First-principles data

We ran r2SCAN on the (100) surface plane of Nb4Pt (Fmmm, no. 69) (5.2 Å thick) and found that its mean distance to the nearest neighbour is 2.650 Å, its distance between the film's outermost nuclei is 3.711 Å and its shortest distance between two atoms is 2.609 Å.
When the (100) surface of Zn2VO4 (C2/m) (15.2 Å film) is calculated with PBEsol, the mean distance to the nearest neighbour is 1.879 Å, the distance between the film's outermost nuclei is 13.18 Å and the shortest distance between two atoms is 1.850 Å.
When a neutral selenium vacancy defect (Vac_Se) (site 3 of 7) in TaMo3Se7Te (Cm, no. 8) (vs. pure elements, 24 atoms/cell) is calculated with HSE06 (remark: doubtful: it includes the strain energy of another functional's geometry), the formation energy is 2.99 eV.
We ran r2SCAN on a sheet of NbW4S8Se2 (Cm) (2 layers) and found that its work function is 5.77 eV.
We ran PET-OMat-S (machine-learned potential) on AgZnTe2 (I-42d, no. 122) and found that its lowest optical phonon at the zone centre (negative if imaginary) is 37.08 cm⁻¹.
We ran LDA on a neutral antimony vacancy defect (Vac_Sb) in Sc6IrSb2 (P31m, no. 157) (vs. pure elements, 27 atoms/cell) (remark: doubtful: it includes the strain energy of another functional's geometry) and found that its formation energy is 4.00 eV.
We ran PET-OMat-S (machine-learned potential) on Fe2Co5NiPd4 (Cm, no. 8) and found that its shear modulus (Hill average) is 66.61 GPa, its Young's modulus (Hill average) is 173.0 GPa, its highest zone-centre vibration of the computed cell is 242.5 cm⁻¹, its energy of mixing from Fe2Co5Ni5 and Fe2Co5Pd5 in the C2/m structure is 7.485 meV/atom, its Poisson's ratio (Hill average) is 0.299 and its longitudinal speed of sound in a polycrystal is 4.889 km/s.
When La2Pt2In (P4/mbm) is calculated with MS0 (remark: doubtful: it includes the strain energy of another functional's geometry), the formation energy is -1.08 eV/atom.
When substitutional gallium on the boron site (Ga_B) in FeB-type TiB (25% Ga doping) is calculated with HSE06, the density of states within about 0.4 eV of the Fermi level is 0.393 states/eV per atom.
When FrAgSnCl2F4 (C2, no. 5) is calculated with PBEsol (remark: doubtful), the hole mass (harmonic mean over directions) is 5.854 m_e.
We ran r2SCAN on the (10-10) surface plane of HfPdSi (P-62m, no. 189) (13.2 Å thick) and found that its density of states within about 0.2 eV of the Fermi level is 0.304 states/eV per atom.
We ran optB88-vdW on Nb2AlC MAX phase and found that its density of states within about 0.4 eV of the Fermi level is 0.385 states/eV per atom.